Calculated properties

Compound, Space group, Case, Method, Remark, Result
GaN, -, "pair made of In replacing Ga and a Ga vacancy defect, charge -1, spin 1, about Cs symmetry, nucleus: N with 2 Ga at 1.85 Å and 1 In at 2.04 Å, 3.3 Å from the atom with the most spin", HSE06, -, net p spin on the atom (in its PAW sphere) 0.074 electrons
α-cristobalite SiO2(101) with 4.9 single silanols per nm², -, "gain peak (mostly the O-H stretch of OH bonded to Si) in the infrared difference spectrum (after less before, reacting groups only, field normal to the surface, 20 cm-1 line width) of the step O-SiMe3* + SiH2Cl2 → O-SiH2Cl* + SiMe3Cl (earlier: SiMe3(NMe2) binds at O-H and loses NMe2 as HNMe2), 1.6 nm² cell", r2SCAN+rVV10, not checked against measurements; the product may have lower forms, "infrared intensity gained (per cell, as that of one line of the same height) 27 km/mol"
hexagonal La2O3, -, "pair made of Si replacing La and an O vacancy defect, charge +3, at a 4-fold site of O, 6-fold site of O and a 4-fold site of O, C1 symmetry, local vibrational mode: the 4th highest of 4", r2SCAN, "its lab check passed, but had no case like this", isotope shift of the harmonic wavenumber (³⁰Si in place of ²⁸Si at the defect's Si) -8.5 cm-1
"the aqueous cleavage of the Si-C bond of Si(OH)3-CH2F (a cluster model of a low-k film, as made or after a plasma) by acid hydrolysis with H3O⁺", -, "3 further explicit waters, etchant at 1 mol/L, associative path", ωB97M-V/C-PCM//B3LYP-D4, "this method missed its lab check; probably too high, as the hydronium must stay beside the bond", "Gibbs energy of the reactant complex relative to the separated reactants (25 °C) 28.5 kJ/mol; Gibbs energy of the first transition state relative to the separated reactants (Si-O forms, 25 °C) 58.0 kJ/mol; Gibbs energy of the intermediate relative to the separated reactants (adduct, 25 °C) 50.5 kJ/mol; Gibbs energy of the second transition state relative to the separated reactants (Si-C breaks and 2 H transfers, 25 °C) 193.3 kJ/mol; Gibbs energy of the product complex relative to the separated reactants (25 °C) -66.9 kJ/mol"
amorphous oxide of In and Ga in the atomic ratio 2:1, -, "O atom (bonded to 3 In and 1 Ga; 3.21 Å from the defect) at an O vacancy (charge +2; the missing O was bonded to 3 In; nearest metals In at 2.2 Å, In at 2.3 Å, In at 2.5 Å, In at 3.4 Å and In at 3.4 Å)", r2SCAN, such values missed their lab check; a learned potential made the glass, quadrupole coupling C_Q of ¹⁷O 2.03 MHz; field-gradient asymmetry η 0.66
Ti, "P6_3/mmc, No. 194", "loosely packed step along the [1-100] direction on the (0001) facet, unreconstructed, one layer high, from the vicinal (1 1 -2 11) surface with terraces 8.0 Å wide, mean of two alternating steps, mean over the Ti atoms with 9 neighbours within 3.41 Å", PBEsol, -, outward displacement from the bulk site (normal to the vicinal surface) -0.01 Å; mean change in its bond lengths from the bulk -0.1 %; centre of its occupied d states (relative to the Fermi level) -1.09 eV
bare Re(0001), -, "reaction N2H4 → NH2* + NH2* (dissociative adsorption), 1.05 nm² cell", r2SCAN+rVV10, not checked against measurements, adsorption energy before reaction (negative if bound) -1.73 eV; reaction energy (from the separated reactants to the product) -3.82 eV
ferroelectric orthorhombic HfO2, -, "Sc replacing Hf, net spin 1 μB at charge 0 and 0 μB at charge -1", HISS + one-dimensional multiphonon theory with HSE06 coupling, "the same atoms are lower as another defect; near or past the s-wave limit, so it only shows fast capture; such values missed their lab check badly, and real capture can be far faster", direct multiphonon capture cross-section at 300 K (hole capture at charge -1) 4.4e-13 cm²
hydroxylated α-Al2O3 (0001) facet with bridge-bonded OH at a surface concentration of 15.3/nm², -, "C atom (in a molecule with no bond to the surface; bonded to H and 2 C) of intact adsorbed 2,2,6,6-tetramethyl-3,5-heptanedione (enol), coverage 0.73 per nm²", HSE06 ΔSCF on r2SCAN+rVV10 geometries, "its lab check passed, but had no case like this", "core-level C 1s binding energy (from the vacuum level of the adsorbate-free surface, calibrated to one measured line) 289.42 eV"
a-InGaZnO (In:Ga:Zn = 10:1:1), -, "Zn atom (bonded to 3 O; to 4 O without the defect; 3.47 Å from the defect) at an O vacancy with one H 2.6 Å away (charge -1; as H on metal; the missing O was bonded to 3 In; the metals nearest to the vacant site are In at 1.9 Å, In at 2.2 Å, In at 2.3 Å, In at 2.9 Å and Zn at 3.2 Å)", HSE06 on r2SCAN geometries, "such values missed their lab check; a learned potential made the glass; it may ionize in a larger cell; metals trap two of the electrons, and in HSE06 such forms are almost never as stable as charge +1", quadrupole coupling C_Q of ⁶⁷Zn 50.7 MHz
pristine Mo(110) slab, -, "band of the rock of CH3 bonded to Mo and Si (the 2nd highest in wavenumber of 3 such; 2 modes per cell) at the reacting site after the step SiHMe3 → SiMe3* + H*, 1.1 nm² cell", PBEsol, such values missed their lab check in r2SCAN+rVV10; the product may have lower forms, harmonic wavenumber (intensity-weighted mean) 726 cm-1
wet-etch step in which aqueous F⁻ breaks the Si-Ge bond of the SiGe cluster model SiH2(OH)-GeH3, -, "3 further explicit waters, etchant at 1 mol/L, associative path", LC-ωPBE-D3(BJ)/SMD//B3LYP-D4, "this method missed its lab check; no saddle was found, so a constrained structure stands in for it", "Gibbs energy of the first transition state relative to the separated reactants (Si-F forms, 25 °C) 41.6 kJ/mol"
amorphous InGaZnO4 with a surface OH density of 6.9 nm⁻², -, "band of the O-H stretch of hydrogen-bonded OH bonded to Hf and In (one mode per cell) at the reacting site before the step O-H* + O-HfCl3* → (O)2HfCl2* + HCl (earlier: HfCl4 binds at O-H and loses Cl as HCl), 1.2 nm² cell", PBEsol, "such values missed their lab check in r2SCAN+rVV10; one small patch, and a learned potential made the glass", harmonic wavenumber 2556 cm-1
Ru, P63/mmc, Ir on Ru's site, optB86b-vdW on r2SCAN geometries, not checked against measurements, solution energy (against bulk Ir) -0.25 eV
2×2 adatom structure of clean Ge(111), -, "reaction PH2C(CH3)3(g) → PH2* + C(CH3)3* (dissociative adsorption; PH2 goes to the Ge rest atom and C(CH3)3 to the Ge adatom) at an adatom and the nearest rest atom (bare Ge and bare Ge), 1.66 nm² cell", r2SCAN+rVV10, other bonds change too, zero-point correction to the reaction energy (from the separated reactants to the product) 0.00 eV
rutile TiO2, -, "Ag replacing Ti, charge -2, spin 1/2, about C2h symmetry", HSE06, -, net spin on all the Ag atoms 0.54 electrons; net spin on all the O atoms 0.42 electrons; net spin on all the Ti atoms 0.04 electrons
pristine (111) facet of Al, -, "ordered monolayer of the carboxylic acid C5H10O2 (R-COOH → RCOO* + ½ H2, R = butyl), 4.84 molecules per nm², 1 per cell", rev-vdW-DF2, not checked against measurements, work function of the uncoated surface 4.30 eV
bare AlN(10-10), -, "band of the torsion of CH3 bonded to N (mixed with the motion of the slab's own bonds; 5 modes per cell) at the reacting site after the step Hf(NMe2)4 → Hf(NMe2)3* + NMe2*, 0.9 nm² cell", PBEsol, "not checked against measurements; the product may have lower forms; less sure, as it couples to atoms that were held", "infrared intensity (per cell, field normal to the surface) 2.2 km/mol"
a-InGaZnO (In:Ga:Zn = 4:1:1), -, "Zn atom (bonded to 4 O; 2.95 Å from the defect) at an O vacancy with one H 3.2 Å away (charge -1; as H on metal; the missing O was bonded to 2 In, 1 Ga and 1 Zn; the metals nearest to the vacant site are Ga at 1.5 Å, In at 1.9 Å, In at 2.1 Å, Ga at 3.7 Å and In at 3.8 Å)", r2SCAN, "not checked against measurements; a learned potential made the glass; it may ionize in a larger cell; metals trap two of the electrons, and in HSE06 such forms are almost never as stable as charge +1; includes a lasting rearrangement of the glass; without the cell's charged background, about 0.2 eV higher per unit of positive charge; with the core hole its sign may differ", initial-state Zn 1s binding-energy shift (relative to its element's mean in the defect-free film) -0.46 eV; initial-state Zn 1s binding-energy shift (relative to the same atom without the defect) -0.26 eV
aqueous [Ce(C10H12N2O8)(H2O)2]⁻, -, "dodecahedral, doublet, ligand bound by 2 amine N and 4 carboxyl O; ligand, in any protonation state: ethylenediaminetetraacetate", ωB97M-V/SMD//B3LYP-D4 with 12 explicit outer waters, -, total intrinsic atomic orbital charge on the outer waters -0.46 e
WSi2, "I4/mmm, No. 139", "Re diffusion via vacancies, on W's site, paired with a vacancy of W, rich limits set by the pure elements or spontaneous vacancies, ignoring other compounds", optB86b-vdW on r2SCAN geometries, the same calculation in r2SCAN missed its lab check; may not be converged with the cell's size; a structure wasn't relaxed in its final electronic state; an upper bound; diffusion in real samples may be far faster, activation energy of diffusion with equilibrium vacancies (W-rich) 9.40 eV; activation energy of diffusion with equilibrium vacancies (Si-rich) 8.48 eV
amorphous Ga-Zn oxide (Ga:Zn = 5:1), -, "mean spectrum of 8 random O atoms, defect-free, quenched sample 6, 1 eV broadening, energy scale calibrated to ZnO's measured peak", r2SCAN with half a core hole, not checked against measurements; a learned potential made the glass, peak cross-section of the O K-edge absorption (the only peak) 1.10 Mb
bixbyite In2O3, "Ia-3, No. 206", "pair made of N replacing O and an In vacancy defect, charge 0, C1 symmetry", HSE06 at r2SCAN's lattice, -, bond length N-O (at the defect) 1.232 Å
Ta at the symmetric Σ9 (114)[1-10] tilt GB in Cu (fcc), -, 0.92 solute atoms per nm², r2SCAN, this method missed its lab check; a lower structure may exist, segregation energy from its most stable site in bulk Cu (negative if bound) (most stable site) -0.60 eV
"SiH3CH3* → CH3* + SiH3* on I-precovered, Si-terminated Mo3Si(110) (5.9 I/nm²)", -, 1.35 nm² cell, RPBE//rev-vdW-DF2, "the layer rearranges into a higher form than its reference, and a lower one may exist; it binds differently on the clean surface", "energy of the transition state less that on the clean surface, both relative to the gas 2.36 eV"
β-Si3N4, -, "pair made of Hf replacing Si and a N vacancy defect, charge 0, spin 1/2, on the N site with 3 Si at a mean 1.73 Å, about Cs symmetry, nucleus: N with 3 Si at 1.73 to 1.74 Å, 5.29 Å from the atom with the most spin, mean of 2 alike", HSE06, -, principal ¹⁴N hyperfine value (smallest in size) 1.40 MHz; principal ¹⁴N hyperfine value (middle in size) 1.43 MHz; principal ¹⁴N hyperfine value (largest in size) 1.91 MHz; core-polarization part of the isotropic ¹⁴N hyperfine coupling -0.08 MHz
gaseous InMe2(CF3), -, name: dimethyl(trifluoromethyl)indium, binary-encounter-Bethe (BEB) theory on G0W0 levels//ωB97X-D3(BJ), not checked against measurements, "electron-impact ionization rate coefficient (Maxwellian electrons, kT = 2 eV) 2.3e-16 m³/s; electron-impact ionization rate coefficient (Maxwellian electrons, kT = 3 eV) 2.1e-15 m³/s; electron-impact ionization rate coefficient (Maxwellian electrons, kT = 5 eV) 1.5e-14 m³/s; electron-impact ionization rate coefficient (Maxwellian electrons, kT = 10 eV) 8.9e-14 m³/s"
HfZrO4, Pc, "Sc on Hf's site next to Ti on Hf's site, polar orthorhombic phase, Hf and Zr in alternate (001) planes, charge 0, spin 1/2, about C1 symmetry, nucleus: Ti with 7 O at 1.86 to 2.34 Å, part of the defect, 2.16 Å from the atom with the most spin", HSE06, "transition-metal guests' couplings missed their lab check; a lower, rearranged state exists; the orbital term is left out, and may be large", axial ⁴⁷Ti hyperfine coupling b (A∥ = a + 2b) -0.24 MHz
fluorite CaF2, -, "pair made of La replacing Ca and La replacing Ca, in its lowest form at each charge", DD-r2SCAN, the pair may not be bound; not checked against measurements, "relaxation volume (charge +2, Fermi level at the valence band top) 24.0 Å³; relaxation volume (charge +2, Fermi level at the conduction band bottom) 46.7 Å³; slope of the formation energy with tensile biaxial strain in the (001) plane (charge +2, Fermi level at the valence band top, minimum over orientations) -207 meV/%; slope of the formation energy with tensile biaxial strain in the (001) plane (charge +2, Fermi level at the valence band top, maximum over orientations) -201 meV/%; slope of the formation energy with tensile strain under uniaxial stress along [110] (charge +2, Fermi level at the valence band top, minimum over orientations) -60 meV/%; slope of the formation energy with tensile strain under uniaxial stress along [110] (charge +2, Fermi level at the valence band top, maximum over orientations) -56 meV/%"
Al diffusion along the Σ11 (113)[1-10] symmetric tilt grain boundary in fcc Rh, -, -, r2SCAN, this method missed its lab check, migration barrier of the pair of substitutional Al and a vacancy on Rh sites (along [1-10]) 0.87 eV; migration barrier of the pair of substitutional Al and a vacancy on Rh sites (along [33-2]) 1.61 eV; migration barrier of the Al interstitial or interstitialcy (along [1-10]) 2.06 eV; migration barrier of the Al interstitial or interstitialcy (along [33-2]) 2.13 eV
Pt(CH3)3Cp adsorbed on Si-terminated PtSi(011) (axes b < a < c) precovered with 15.8 Si per nm², -, 1.58 nm² cell, rev-vdW-DF2, this method missed its lab check on clean surfaces; the search may have missed a lower arrangement of the layer, formation energy (against Pt(CH3)3Cp(g)) -0.63 eV
reaction NiCp2(g) + 10 O2(g) → Ni(s) + 10 CO2(g) + 5 H2(g), -, -, ωB97M-V with measured sublimation enthalpies, this method missed its lab check, reaction enthalpy at 298 K -43.18 eV